According to DFT (PBE), BaCaPt (F4̄3m) has a mass density of 6.08 g/cm3, an energy of cohesion of 3.72 eV per atom and an electronic density of states at the Fermi level N(EF) of 0.09 per eV per atom. According to DFT (r2SCAN), Cs3W2Mo4As6 (I4/mmm) has a cell volume per atom of 24.4 Å³/atom. According to DFT (r2SCAN), SrAl4 (I4/mmm) has a mass density of 2.92 g/cm3, an energy of cohesion of 3.49 eV per atom and an electronic density of states at the Fermi level N(EF) of 0.247 per eV per atom. Measurements on SrAl4 (I4/mmm) find a density of 2.948 g/cm³ (X-ray density). According to DFT (r2SCAN), Cs₂Li₃InS₄ (P4₂22) has a calculated band-gap energy of 3.46 eV. According to PBE surface energies in the Wulff construction, ZrN (B₁) (N richness: 0.32) has a percentage of {100} facets of 99.3 %. At the DFT (r2SCAN) level, Ba₂Pt₂H (Immm) shows a calculated band-gap energy of 0.00 eV. At the the study of a defect (r²SCAN+rVV10, against HSE06's band edges) level, the hydrogen interstitial in Ba₂P₂S₆ (P2₁/c) shows a ΔEf of the defect at midgap under optimal growth conditions for its formation of 1.87 eV. At the r²SCAN+rVV10 level, La2CI2 (R-3m) shows a magnetic moment of 0.00 μB/atom. At the r²SCAN+rVV10 level, LaMgI₅ (Cmcm) shows a cell volume per atom of 38.0 Å³/atom. According to BEEF-vdW, Pa₂C₂BrCl (P4mm) has a mass density of 7.55 g/cm3. According to DFT (LDA), SmPd₂Au₃ (Imm2) has a cell volume per atom of 17.7 Å³/atom. At the DFT (r2SCAN) level, the (211) facet of Ca₆GaAsO₂ (Fm3̄m) shows a work function φ of 2.53 eV. At the DFT (r2SCAN) level, SiO2: α-quartz with 1 N and 1 O added, structure 872c06 shows a ΔE vs. initial structure of -0.95 eV. At the r²SCAN+rVV10 level, the (001) facet of SrZrPt₂ (Pmmn) shows a specific surface energy of 0.56 J m⁻². At the DFT (r2SCAN) level, KBiF6 (R-3m) shows a ΔHf of -2.38 eV per atom. At the r²SCAN+rVV10 level, Be₂InF₇ (P2₁) shows a ΔHf of -3.22 eV per atom. At the r²SCAN+rVV10 level, Cs2Pt3Ge2Si2 (I222) shows a ΔHf of -0.42 eV per atom. At the r²SCAN+rVV10 level, MnBrCl (P3m1) shows a ΔHf of -1.44 eV per atom. At the DFT (r2SCAN) level, URuSb₂ (P4/nmm) shows a cell volume per atom of 22.9 Å³/atom. At the the study of adsorption in HSE06 (starting from r²SCAN+rVV10's structures) level, the (001) surface of Th3O4Se2 (I4/mmm) shows an energy of adsorption of CO from the Heyd–Scuseria–Ernzerhof (HSE06) functional of -0.41 eV. At the VASP (PBE, half hole) level, H3CO–Si(O)(O)–Si–H dimers at +1.5% strain shows a shift of the oxygen 1s core level of 0.48 eV and a Si 2p XPS shift of the left-hand atom of 2.64 eV. According to DFT (r2SCAN), the (101) facet of YbRhGe (Pnma) has a specific surface energy of 1.06 J m⁻². At the DFT (r2SCAN) level, MgAlBO₄ (Pnma) shows a ΔHf of -3.03 eV per atom. According to DFT (r2SCAN), Si4O7(O2) (P1) (no spin) has a cell volume per atom of 14.8 Å³/atom.